* SnO (Pmn21), +2% uniaxial strain along [001]: PBE+D3(BJ) (remark: doubtful) unit-cell edge length c 3.990 Å
* AsSbSe₂Te (R3m): PBE+D3(BJ) (remark: doubtful) unit-cell edge length c 27.99 Å